crystal	case	method	remark	result
V_N near the Si3N4/Al0.25Ga0.75N interface on the polar faces of Al0.25Ga0.75N	5.3 Å into amorphous Si3N4 from interface 2 (N face, (000-1), of Al0.25Ga0.75N), site bonded to 3 Si	hybrid DFT (HSE06)	one site in one model; a metastable level; includes a wider rearrangement of the stack; not converged with the cell's size; this method missed its lab check; includes rebonding	vertical CTL from q = +2 to q = +3 with respect to the Al0.25Ga0.75N VBM 0.58 eV; relaxation energy after the vertical transition from charge +2 to +3 1.62 eV; mass-weighted atomic displacement on charge capture or emission, ΔQ (+3/+2) 13.1 amu^½ Å
near-interface O vacancy in Al2O3/Al0.25Ga0.75N(0001)	3.9 Å into amorphous Al2O3 from interface 2 (N face, (000-1), of Al0.25Ga0.75N), site bonded to 4 Al	hybrid DFT (HSE06)	one site in one model; a metastable level; the glass itself may hold the carrier; this method missed its lab check; includes rebonding	vertical CTL from q = 0 to q = +1 with respect to the Al0.25Ga0.75N VBM 1.69 eV; relaxation energy after the vertical transition from charge 0 to +1 1.63 eV; mass-weighted atomic displacement on charge capture or emission, ΔQ (+1/0) 4.1 amu^½ Å